Simulation summary

AuS (gold sulfide) (space group No. 194) by LDA => formation energy 0.20 eV per atom
TiCu3Al2 (space group P63/mmc) by PBEsol => formation energy -0.28 eV per atom
AgKGe2H6 (space group No. 6) by PET-OMat-S (machine-learned potential) => formation energy 0.06 eV per atom
LaZrCo2Ge2 (lanthanum zirconium cobalt germanide) (space group No. 164) by r2SCAN => formation energy -0.63 eV per atom
PbSnS2 (lead tin sulfide) (space group No. 38) by rev-vdW-DF2 => formation energy -0.63 eV per atom
intermetallic CaTiIrAl (space group No. 111) by r²SCAN+rVV10 (remark: doubtful: it includes the strain energy of another functional's geometry) => formation energy -0.41 eV per atom
Mn2YLaCSi2 (space group No. 8) by r2SCAN => formation energy -0.51 eV per atom
LuTaS4 (space group P2/c) by PBEsol => formation energy -1.33 eV per atom